compound; symmetry; case; theory; formation energy [eV]
V3N2; R-3c, No. 167; neutral v(N) center, at the N-rich extreme; r2SCAN; 2.56